| Compound | Case | Theory | Remark | Result |
|---|---|---|---|---|
| thermal ALD of molybdenum films on Mo(111) from MoO2Br2, with B2H6 as the second reactant | doses: 10 Pa for 2 s then 100 Pa for 10 s, with 5 s purges | a mean-field microkinetic model on optB88-vdW//rev-vdW-DF2 (worse than guessing on published processes) | this model missed its lab check; a real surface may go on oxidising; saturation is unsure, as dense layers rebuild the surface; no growth of Mo, with solid B favoured; that may be false, as this functional puts deposition too far uphill | net growth per cycle (GPC) of Mo at 400 °C 0.00 atoms/nm² |
| thermal ALD of MoSi2 on Si-terminated hexagonal MoSi2(10-11) from MoI4, then SiH2I2 | doses: 10 Pa for 2 s then 100 Pa for 10 s, with 5 s purges | a mean-field microkinetic model on RPBE//rev-vdW-DF2 (worse than guessing on published processes) | this model missed its lab check; growth from the precursor alone may be false; saturation is unsure, as dense layers rebuild the surface; unlimited, CVD-like growth from an endless supply of gas, off the film's composition | net growth per cycle (GPC) of Mo at 200 °C 0.60 atoms/nm²; net growth per cycle (GPC) of Si at 200 °C 0.00 atoms/nm²; net growth per cycle (GPC) of Mo at 300 °C 23 atoms/nm²; net growth per cycle (GPC) of Si at 300 °C 0.00 atoms/nm²; net growth per cycle (GPC) of Mo at 400 °C 340 atoms/nm²; net growth per cycle (GPC) of Si at 400 °C 0.011 atoms/nm² |
| thermal atomic layer deposition of Mo2N from MoCl5 followed by N2H4 on the Mo/N-terminated (001) surface of β-Mo2N | doses: 10 Pa for 2 s then 100 Pa for 10 s, with 5 s purges | a mean-field microkinetic model on RPBE//rev-vdW-DF2 (worse than guessing on published processes) | this model missed its lab check; the model lacks some of a nitride's states, so a lack of growth may be false; saturation is unsure, as dense layers rebuild the surface; no growth of Mo2N, with solid MoCl2 favoured; that may be false, as this functional puts deposition too far uphill | net growth per cycle (GPC) of Mo at 100 °C 0.00 atoms/nm²; net growth per cycle (GPC) of N at 100 °C 0.00 atoms/nm²; net growth per cycle (GPC) of Mo at 200 °C 0.00 atoms/nm²; net growth per cycle (GPC) of N at 200 °C 0.00 atoms/nm² |